Calculated properties

## hexagonal AlTiB₄ (space group No. 191), periodic 2/2 multilayer
r2SCAN+rVV10 results
density of states within about 0.4 eV of the Fermi level: 0.188 states/eV per atom

## tetragonal ZnCo₄Fe₂Si (space group No. 123), periodic 1/1 multilayer
PBEsol+SOC results
density of states within about 0.4 eV of the Fermi level: 0.556 states/eV per atom
largest spin moment on one atom: 2.739 μB
largest orbital moment on one atom, in size: 0.050 μB

## quaternary Heusler MnFeCoGa (space group F-43m), 1 + 1 superlattice
LAK results
density of states within about 0.4 eV of the Fermi level: 0.930 states/eV per atom
spin polarisation near the Fermi level: -64.19 %
largest spin moment on one atom: 3.504 μB

## trigonal InPdAu₃ (space group No. 156)
optB86b-vdW results
density of states within about 0.4 eV of the Fermi level: 0.350 states/eV per atom

## tetragonal HgAgPd₂ (space group No. 123)
SOGGA11 results
density of states within about 0.4 eV of the Fermi level: 0.280 states/eV per atom

## tetragonal FeMn₄ (space group No. 87)
rMS-RPBEl results
density of states within about 0.4 eV of the Fermi level: 1.353 states/eV per atom
spin polarisation near the Fermi level: 47.81 %
largest spin moment on one atom: 2.242 μB

## trigonal AlTiNa₂Te₄ (space group No. 164), periodic 1/1 multilayer
r2SCAN+SOC results
density of states within about 0.4 eV of the Fermi level: 0.308 states/eV per atom
largest spin moment on one atom: 0.931 μB
largest orbital moment on one atom, in size: 0.020 μB

## trigonal NbTaTe₄ (space group No. 156), periodic 4/4 multilayer
r2SCAN+D3(BJ)-ATM results
density of states within about 0.4 eV of the Fermi level: 0.706 states/eV per atom